A nanosheet of In2SeS (-1.2% equibiaxial in-plane strain) was studied in BLYP (remark: doubtful), where its ionization energy equals 6.02 eV.
Si5Ge2Sn3 in R3m, no. 160 (-3% (0001) biaxial strain) was studied in DFT (PBEsol), where its lattice constant a equals 3.957 Å, its lattice constant c equals 51.92 Å, its density equals 4.540 g/cm³, its mean distance to the nearest neighbour equals 2.443 Å, its shortest distance from Si to its first shell of neighbours equals 2.353 Å and its longest distance from Si to its first shell of neighbours equals 2.542 Å.
CoB2GeO6 in R-3, no. 148 was studied in PBE+U, where its net magnetic moment equals 0.30 μB/atom.
ScAl2N3 in P3m1, no. 156 was studied in DFT-LDA, where its volume equals 11.4 Å³/atom.
PdNb2S3Se3 in Cm (-0.8% uniaxial strain along [010]) was studied in PBE+D3(BJ), where its volume equals 19.7 Å³/atom.
HfZrSe2Te2 in P2/m, no. 10 was studied in DFT-LDA, where its density of states within about 0.2 eV of the Fermi level equals 0.153 states/eV per atom.
Cr2Fe2Ni in Fmm2, no. 42 was studied in MEAM (force field), where its volume equals 11.7 Å³/atom.
Within PET-OMAD-S (machine-learned potential), SbNbC2 in P63mc, no. 186 (remark: doubtful: it includes the strain energy of another functional's geometry) is found to have a formation energy of 0.75 eV/atom.